Calculated properties

1. HfZr3S6Se2 (space group R-3m): r2SCAN mass per unit volume 4.568 g/cm^3, average nearest-neighbor distance ⟨dNN⟩ 2.577 Å, lattice parameter along the a axis 7.513 Å, c 17.90 Å, average Hf-site bond length (6 nearest neighbors) 2.546 Å
2. tetragonal Y3PdLi2 (space group P4/mmm): r2SCAN mass per unit volume 4.417 g/cm^3, average nearest-neighbor distance ⟨dNN⟩ 3.121 Å, lattice parameter along the a axis 3.621 Å, c 11.10 Å, average Li-site bond length (14 nearest neighbors) 3.407 Å